Calculations on a surface Hf atom (bonded to 6 O, and to F of the adsorbate; 1.4 Å below the adsorbate-free surface's top heavy atom) beside intact adsorbed hexafluoroacetylacetone (enol) on amorphous HfO2 with 6.7 OH groups/nm² (coverage 0.84 × 10¹⁴ cm⁻²) with HSE06 ΔSCF on r²SCAN+rVV10 geometries (remark: its lab check passed, but had no case like this; one small patch, and a learned potential made the glass; at best metastable, as a reacted form is lower; a bond of the surface opens; less sure for a transition metal in a compound) yield a Hf 4f7/2 binding energy shift relative to the substrate peak of 0.98 eV.